First-principles data

SevenNet-l3i5 (machine-learned potential) gives anti-CdI2-type Ti₂O (space group P3̄m1) an atomic volume of 12.3 Å³/atom.
HSE06 gives LaPtCu2 (space group R3m) (on the lattice of LaNiCu2) a density of states N(E) averaged over approximately EF ± 0.2 eV of 0.322 states/eV per atom and a ⟨vF⟩ of 5.932 10⁵ m/s.